DFT results

crystal & symmetry & system & theory & calculated band gap E_g [eV] \\
\hline
Te2P2S & C2/m & - & rVV10 & 0.4 \\
Bi2SeO6 & Ccce & (110) surface, 5.3 Å film & r2SCAN & 3.5 \\
Y5GeTe4 & - & film with its surfaces parallel to the (001) planes, thickness ~9 Å, Sc replacing the outermost Y atoms & HSE06 & 0.0 \\
FePt2Ni6 & C2/m & (0 0 1) slab, 14.4 Å thick & HSE06 & 0.0 \\